{"formula": "Cl transfer from adsorbed SiCl₄ to the Mo/Si-terminated tetragonal MoSi₂(110) surface to give SiCl₃* and Cl*", "xc": "RPBE//rev-vdW-DF2", "remark": "not checked against measurements", "reaction energy relative to isolated adsorbed species, without coadsorbate interactions [eV]": -0.51}
{"formula": "wurtzite GaN containing 8.33 at.% erbium relative to total cations", "case": "no applied stress, one SQS realization with cell contents Ga₄₄Er₄N₄₈", "xc": "r2SCAN+rVV10", "mass density [g cm⁻³]": 6.491, "effective polar phonon frequency perpendicular to c [cm^-1]": 539, "c-axis effective polar phonon wavenumber [cm^-1]": 502}
{"formula": "gas-phase dissociative ionization e⁻ + InMe(OiPr) → In(OiPr)⁺ + CH3 + 2 e⁻", "xc": "ωB97M-V//ωB97X-D3(BJ)", "remark": "not checked against measurements", "thermodynamic threshold (T = 0 K) [eV]": 8.86}
{"formula": "AlCl₃ on a Si₀.₅Ge₀.₅(100) slab with Si-bound OH and Ge-bound H on each dimer, on alternating sides of the row", "case": "molecular adsorbate, areal density 0.82 nm⁻²", "xc": "r2SCAN+rVV10", "remark": "one random arrangement of the alloy", "shortest Al(adsorbate)-O(surface) bond length [Å]": 1.85, "shortest donor-H-to-acceptor distance in O-H···Cl hydrogen bonds from the surface [Å]": 2.32, "largest-magnitude change in Al-Cl bond length on adsorption (signed) [Å]": 0.065}
{"formula": "a-InGaZnO (In:Ga:Zn = 3:1:1)", "case": "O atom (bonded to 2 In and 1 Zn; to 3 In and 1 Zn without the defect; 3.02 Å from the defect) at an O vacancy holding one H (charge -1; as H on metal; the missing O was bonded to 3 In and 1 Ga; nearest metals Ga at 1.7 Å, In at 2.4 Å, In at 2.6 Å, In at 2.9 Å and In at 3.4 Å)", "xc": "LAK on r2SCAN geometries", "remark": "such values missed their lab check; a learned potential made the glass; it may ionize in a larger cell; metals trap two of the electrons, and in HSE06 such forms are almost never as stable as charge +1; includes a lasting rearrangement of the glass", "¹⁷O NMR quadrupolar coupling parameter C_Q [MHz]": 5.36}
{"formula": "Al₄Ca", "sg": "I4/mmm", "case": "aluminum-on-calcium antisite defect", "xc": "LAK + defect scattering theory", "remark": "not checked against measurements", "Δρ_0,avg/c in the dilute limit [μΩ cm per at.%]": 9.35}
{"formula": "pair of neutral C and N atoms in vacuum", "case": "lowest-energy electronic state found", "xc": "scalar-relativistic r2SCAN", "highest occupied molecular orbital (HOMO) energy at r = 0.25 Å [eV]": -2.93, "highest occupied molecular orbital (HOMO) energy at r = 0.3 Å [eV]": -2.72, "highest occupied molecular orbital (HOMO) energy at r = 0.35 Å [eV]": -2.59, "highest occupied molecular orbital (HOMO) energy at r = 0.4 Å [eV]": -2.47, "highest occupied molecular orbital (HOMO) energy at r = 0.45 Å [eV]": -2.19, "highest occupied molecular orbital (HOMO) energy at r = 0.5 Å [eV]": -5.16}
{"formula": "N-terminated ε-TaN(101̄1) with one Ta atom 3.7 Å below the surface replaced by Ge", "xc": "RPBE on rescaled rev-vdW-DF2 geometries", "remark": "the same calculation in rev-vdW-DF2 missed its lab check on pure metals; metastable, as a structure with a displaced host atom lies lower", "E_sub (Ge replacing Ta, solid Ge and Ta as references) [eV]": 5.15}